Simulation summary

- Nb₃V₂Zn (space group Cmmm, #65): SCAN (remark: doubtful: it includes the strain energy of another functional's geometry) mixing energy relative to V₅Zn and Nb₅Zn in the Cmmm structure 28.55 meV atom⁻¹